DFT results

ZrCuGa in P63/mmc
functional: r2SCAN
magnitude of the Cu quadrupole coupling constant: 13.9 MHz
maximum copper nuclear quadrupole resonance (NQR) frequency: 6.95 MHz
electric field gradient (EFG) V$_{zz}$ at gallium nuclei: 8.86 ×10²¹ V/m²
EFG asymmetry (Ga): 0.00
magnitude of the Ga quadrupole coupling constant: 36.6 MHz
maximum gallium nuclear quadrupole resonance (NQR) frequency: 18.3 MHz

La$_{12}$Ru$_6$In in Im$\bar{3}$, No. 204
functional: r2SCAN
reflectance at a wavelength of 450 nm: 55 %
reflectance at a wavelength of 550 nm: 57 %
reflectance at a wavelength of 633 nm: 61 %
reflectance at a wavelength of 650 nm: 61 %

CaSc$_4$ in I4/mmm, No. 139
functional: r2SCAN
⟨V$_{Bader}$⟩(Sc): 28.2 Å^3
⟨V$_{Bader}$⟩(Ca): 19.6 Å^3

Y$_3$Ag$_2$In$_9$ in Immm, No. 71
functional: r2SCAN
density of states at the Fermi level: 0.40 per eV per atom